Simulation summary

r2SCAN gives the (010) surface of Bi4Ta2O11 (P-1) a surface energy of 0.59 J/m².